Computed values

| Formula | Space group | Functional | Atomic volume [Å^3/atom] |
|---|---|---|---|
| HfSn₃S₄Se₂Te₂ | Cm | r²SCAN+D3(BJ) | 26.4 |